DFT results

compound & symmetry & method & mean distance from the Ti site to its 6 nearest neighbours [Å] \\
\hline
ordered Hf$_{0.25}$Zr$_{0.5}$Ti$_{0.25}$Te$_{2}$ & P2/m & r2SCAN+D3(BJ) & 2.801 \\
TiScNa$_{2}$O$_{4}$ & P2/m & r2SCAN meta-GGA & 2.087 \\
TiWSSe$_{3}$ & C2/m & r2SCAN+D3(BJ) & 2.534 \\
Hf2TiWC4 & C2/m & r2SCAN meta-GGA & 2.208 \\